Simulation summary

| Formula | Case | Method | Remark | Quadrupole coupling C_Q of ¹⁷O [MHz] | Field-gradient asymmetry η |
|---|---|---|---|---|---|
| amorphous InGaZnO4 (cooled at 270 K/ps) | O atom (bonded to 2 Ga and 1 Zn; 3.02 Å from the defect) at interstitial H (charge -1; as H on metal; nearest metals Zn at 1.7 Å, In at 1.9 Å, Zn at 2.6 Å, Ga at 2.8 Å and Ga at 3.0 Å) | r2SCAN | such values missed their lab check; a learned potential made the glass; usually not the lowest form at this charge | 5.09 | 0.64 |